1. In2BiSbS4 (space group P2/m): MACE-MPA-0 (machine-learned potential) ΔH_mix relative to InBiS2 (R-3m) and InSbS2 (R-3m) 5.341 meV/atom
2. In4Bi3SbS8 (space group R-3m): r2SCAN (remark: doubtful: the cell and its end members may not have kept one structure) ΔH_mix relative to InBiS2 (R-3m) and InSbS2 (R-3m) -0.972 meV/atom